Calculated properties

At the MACE-MPA-0 (machine-learned potential) level, Au2S2Se2SiZn (C2) (remark: without LO-TO splitting) shows an ω_max(Γ) of 398 cm^-1.

According to PET-OMAD-S (machine-learned potential), Ge3Pt4SiTi4 (Amm2) (remark: without LO-TO splitting) has an ω_max(Γ) of 333 cm^-1.